formula	symmetry	system	method	cell volume per atom [Å³/atom]
Co4 Ni1 Pt1	#191	at 3 GPa	HSE06	11.9
As1 La1 Ru2 Si1	#107	-0.5% biaxial strain in the (001) plane	optB88-vdW	18.5
Br1 C2 N1 O1	#2	at 3 GPa	SevenNet-l3i5+D3(BJ) (machine-learned potential)	15.9
Ge2 Si1 Ti3 Zr3	#189	-	r²SCAN+SOC	17.9